First-principles data

[PBEsol] 6-atom Sn nanocluster on the CH3-capped Si(111) surface, one CH3 per top Si atom, lowest-energy geometry found, no chemical reaction with the support (remark: the same calculation in r2SCAN+rVV10 missed its lab check; may include a change of the surface itself): E_detach (one atom to an isolated adatom) = 3.51 eV